Calculated properties

Calculations on WNi₃In₂ [#123] with DFT (PBEsol) (remark: without LO-TO splitting) yield a top optical phonon of 224 cm-1.
Calculations on Zr₄TiGa [#123] with DFT (PBEsol) (remark: without LO-TO splitting) yield a top optical phonon of 223 cm-1.
With r2SCAN meta-GGA, we obtain for Ge₂C₃ [#160] (remark: without LO-TO splitting) a top optical phonon of 1003 cm-1.
Calculations on Ta₂TiMo₃ [#123] with DFT (PBEsol) (remark: without LO-TO splitting) yield a top optical phonon of 273 cm-1.
With MACE-MPA-0 (machine-learned potential), we obtain for Ga₅P₄Sb [#8] (cell parameters taken from Ga₅As₄Sb) (remark: without LO-TO splitting) a top optical phonon of 314 cm-1.
With DFT (PBEsol), we obtain for B₃N₂P [#119] (remark: without LO-TO splitting) a top optical phonon of 1035 cm-1.
Calculations on WMoS₃Se [#156] (under uniaxial strain of +2.4% in the [0001] direction) with rev-vdW-DF2 (remark: without LO-TO splitting) yield a top optical phonon of 453 cm-1.
Calculations on Ti₂Pt₂GeSi [#160] with MACE-MPA-0 (machine-learned potential) (remark: without LO-TO splitting) yield a top optical phonon of 301 cm-1.
With BLYP+D3(BJ), we obtain for BiAsSe₃ [#160] (at 1 GPa) (remark: without LO-TO splitting) a top optical phonon of 219 cm-1.
Calculations on Co2ZnGe2 [P-3m1] with PET-OMat-S (machine-learned potential) (remark: without LO-TO splitting) yield a top optical phonon of 287 cm-1.
Calculations on ZrTiZn₄ [#216] ((001) plane strained biaxially by +0.75%) with r2SCAN meta-GGA (remark: without LO-TO splitting) yield a top optical phonon of 286 cm-1.
With DFT (PBEsol), we obtain for SrCa₄CdSe₆ [#12] (remark: without LO-TO splitting) a top optical phonon of 232 cm-1.